crystal	case	theory	remark	indium-115 quadrupolar coupling C_Q [MHz]	asymmetry parameter η of the electric field gradient tensor
am-InGaZnO$_{4}$	In atom (neighbours O at 2.07, 2.09, 2.19, 2.20 and 2.21 Å; nearest metal In at 3.23 Å; 2.36 Å from the defect) at an O vacancy (charge +2; the missing O was bonded to 1 In, 2 Ga and 1 Zn; nearest metals Ga at 2.3 Å, In at 2.4 Å, Ga at 2.5 Å, Ga at 2.8 Å and Zn at 2.9 Å)	HSE06 on r2SCAN geometries	such values missed their lab check, which had only other elements; a learned potential made the glass	313	0.21